Calculated properties

formula & space group & theory & CIELAB lightness L* & CIE 1976 a* coordinate & CIELAB b* & C* \\
\hline
RuZn2 & I41/amd & r2SCAN meta-GGA & 73 & 1 & -4 & 4 \\
Sc-Mg-Ir compound Sc3MgIr8 & P3m1, #156 & r2SCAN meta-GGA & 84 & -1 & 3 & 3 \\
Ni6AsTe2 & I4mm & r2SCAN meta-GGA & 76 & 2 & 10 & 10 \\
CaMg2AgIn4 & R-3m & r2SCAN meta-GGA & 88 & 4 & 0.00 & 4 \\
Ca-Mg-Au compound Ca2MgAu2 & P4/mbm, #127 & r2SCAN meta-GGA & 90 & -3 & 7 & 8 \\
Y3Zn4Ga2 & C2/m & r2SCAN meta-GGA & 73 & 8 & 11 & 13 \\
Y2AuGe (yttrium gold germanide) & Amm2, #38 & r2SCAN meta-GGA & 75 & 4 & 1 & 4 \\
Ta2Cu3Ge (tantalum copper germanide) & P63/mmc, #194 & r2SCAN meta-GGA & 76 & 3 & 3 & 5 \\
Co-Al compound CoAl5 & Pmma, #51 & r2SCAN meta-GGA & 83 & 2 & -3 & 3 \\
ordered Ba0.25Sr0.75Au & Im-3m, #229 & r2SCAN meta-GGA & 72 & -5 & 38 & 38 \\
ZrRuIn5 & P4/mmm & r2SCAN meta-GGA & 75 & 0.00 & -2 & 2 \\
Cu5Al2 & Cccm & r2SCAN meta-GGA & 89 & -2 & 23 & 23 \\